First-principles data

We ran r2SCAN+rVV10 on the etch step (*Ge)SiH2Cl + HCl(g) → *GeH + SiH2Cl2(g) (HCl breaking the last Si-Ge back bond) on Ge(111), with one H on each top Ge atom (1.25 nm² cell) and found that its Si-Cl distance at the transition state (a bond that the reaction forms) is 2.72 Å, its Ge-H distance at the transition state (a bond that the reaction forms) is 1.81 Å, its scissile Cl–H bond length in the transition structure is 1.84 Å, its scissile Si–Ge bond length in the transition structure is 2.70 Å and its transition-state imaginary frequency ν‡ (lower limit) is 527 cm-1.